Computed values

According to r2SCAN+rVV10//rev-vdW-DF2, SiH₂Cl/IrSi(011) (b < a < c setting, Si-terminated) with 7.6 Si/nm² preadsorbed (cell cross-section 1.57 nm^2) (remark: the same calculation in rev-vdW-DF2 missed its lab check on clean surfaces) has a ΔE_form with SiH₄, HCl and H₂ gases as the energy reference of -1.74 eV and a shift in adsorption energy vs. the clean surface (positive if weaker) of 0.95 eV.
At the BEEF-vdW on rescaled rev-vdW-DF2 geometries level, diffusion of H toward the bulk at the Al-terminated θ-CuAl₂(001) surface (1.4 × 10¹⁴ H atoms/cm², from the preferred adsorption site to the preferred site up to 2.15 Å below the surface) (remark: not checked against measurements) shows a zero-point-exclusive overall barrier height of 0.97 eV.
According to rev-vdW-DF2, the band of the bend of OH bonded to Mo (the higher in wavenumber of 2 such; one mode per cell) at the reacting site after the step O-MoCl3(OH)* + H2O → O-MoCl2(OH)2* + HCl (earlier: MoCl5 binds at O-H and loses Cl as HCl, then H2O replaces the grafted group's Cl with OH, releasing HCl) on low-cristobalite SiO₂(101) (single-silanol coverage: 4.9 nm⁻²) (supercell cross-section 1.6 nm²) (remark: such values missed their lab check in r2SCAN+rVV10; the product may have lower forms) has a vibrational frequency in the harmonic approximation of 1113 cm⁻¹.
At the HSE06 on r2SCAN geometries level, an O atom (bonded to 1 In and 2 Ga; 3.19 Å from the defect) at an O vacancy holding two H (charge +2; as one H on metal and a hydroxyl; the missing O was bonded to 2 In and 2 Ga; nearest metals Ga at 2.0 Å, In at 2.3 Å, Ga at 2.3 Å, In at 3.0 Å and In at 3.3 Å) in amorphous In-Ga-O with In:Ga = 1:1 (remark: such values missed their lab check; a learned potential made the glass) shows a C_Q(¹⁷O) of 6.15 MHz.